Within hybrid DFT (HSE06), a neutral vacant Pd site (next to 4 Bi and 8 Pd) in MnPd₆Bi (P4/mmm, No. 123) (32-atom cell, from the pure elements) (remark: doubtful: it includes the strain energy of another functional's geometry) is found to have a defect formation enthalpy ΔH_f of 0.83 eV.
Ca2Y4AlGaO2 (I4/mmm) was studied in HISS, where its average volume per atom equals 21.0 Å^3/atom.
Within DFT (PBEsol), Sb at the P position in Ag₅PO₄Se (P4/nmm, No. 129) (1 in 4) is found to have a substitution energy E_sub of 4.85 eV.
Within DFT (PBEsol), ordered Sn₀.₂₅Ge₀.₇₅Se₀.₃₇₅S₀.₁₂₅Te₀.₅ (Pm, No. 6) (remark: doubtful: the gap is so narrow that the bands may be inverted) is found to have a hole effective mass (harmonic mean over directions) of 0.121 m₀.
Within EAM (force field), Ni₇Cu₃ (C2/m, No. 12) (remark: without LO-TO splitting) is found to have a maximum zone-center phonon frequency (no LO-TO splitting) of 309 cm⁻¹.
The (11-20) surface of BaMg2Zn2Ge2 (R-3m) (6.7 Å film) was studied in DFT (PBEsol), where its density of states within about 0.2 eV of the Fermi energy equals 0.247 states/eV per atom.
A neutral C interstitial defect in Au₆Cu (P4/mmm, No. 123) (28-atom cell, Cu-rich) was studied in vdW-DF3-opt1 (remark: doubtful: it includes the strain energy of another functional's geometry), where its defect formation enthalpy ΔH_f equals 3.45 eV.
Within PET-OMat-S (machine-learned potential), a neutral Fe vacancy (site 2 of 3) in Fe5Al2 (R-3m) (28-atom cell, Fe-rich) is found to have a defect formation enthalpy ΔH_f of 1.68 eV.
Ba₃In₂Sb₄ (C2/m, No. 12) was studied in MACE-MPA-0 (machine-learned potential), where its incompressibility equals 25 GPa.
Within r2SCAN+D3(BJ), Sn₂O₃ (C2/m, No. 12) is found to have a conduction-band effective mass of 0.36 m₀.
Within hybrid DFT (HSE06), the (110) facet of MoRhPt (I4mm, No. 107) (7.7 Å film) is found to have a density of states within about 0.2 eV of the Fermi energy of 0.691 states/eV per atom.
Within CAM-B3LYP, Te at the Br position (4-fold site) in ordered Cs₀.₄Li₀.₆Br (C2/m, No. 12) (1 in 15) (remark: doubtful) is found to have a computed maximum gap around the Fermi energy of 4.553 eV.